When TcSb in P6_3/mmc, #194 is calculated with r²SCAN, Reuss's bound at 300 K, the B_R (300 K, r2SCAN) is 150 GPa.

When Ba2LaSbO6 in R-3, #148 is calculated with r²SCAN, Reuss's bound at 300 K, the B_R (300 K, r2SCAN) is 123 GPa.

We ran r²SCAN, Reuss's bound at 300 K on beta-BaCu2S2 and found that its B_R (300 K, r2SCAN) is 65.8 GPa.